First-principles data

Task: estimate the HSE06 result for HgTl<sub>2</sub>O [R3m].
Answer: calculated E<sub>g</sub> (direct) 1.24 eV

Task: estimate the r2SCAN result for Y4PtAl3 [Pmm2] (remark: the magnetic order is undecided).
Answer: largest atomic magnetic moment 0.07 μB, volume magnetization μ<sub>0M</sub> 0.02 T and magnitude of the spin polarisation P at the Fermi energy 3 %

Task: estimate the r2SCAN+rVV10 result for Na2SiS3 [Cc].
Answer: V/N 21.8 Å^3/atom

Q: What does Boltzmann equation in PET-MAD, on a structure that the potential relaxed and DFT didn't give for HgCdTe<sub>2</sub> [R3m] (temperature: 300)?
A: The fractional contribution of the wave-like channel to κ<sub>ph</sub> at T = 300 K from the BTE using a machine-learning potential (MLP) is 4.76 %, the 4ph share of the total scattering rate of heat-carrying phonons at 300 K (phonon BTE with an ML potential) is 43.0 %, the κ-weighted median phonon MFP (MLIP, BTE, 300 K) is 57.6 nm, the κ<sub>L</sub> along a at 300 K (MLIP, BTE) is 1.48 W/m·K, the MLIP-based phonon thermal conductivity in the b direction at 300 K from Boltzmann transport theory is 1.48 W/m·K and the c-axis lattice thermal conductivity at 300 K from the Boltzmann transport equation with a machine-learned potential is 1.46 W/m·K.